Computed values

compound  system  method  remark  harm. freq. [1/cm]
α-cristobalite SiO2(101) slab bearing 4.9 single silanols (≡Si-OH) per square nanometer of surface  band of the Si-O stretch of OH bonded to Si (mixed with the motion of the slab's own bonds; the lower in wavenumber of 2 such; one mode per cell) at the reacting site before the step Al-O-H* + Hf(NMe2)4 → Al-O-Hf(NMe2)3* + HNMe2 (earlier: AlMe3 monomer binds at O-H and loses Me as CH4, then H2O replaces the grafted group's Me with OH, releasing CH4 (twice)), supercell cross-section 1.6 nm²  GGA-PBEsol  such values missed their lab check in r2SCAN+rVV10  891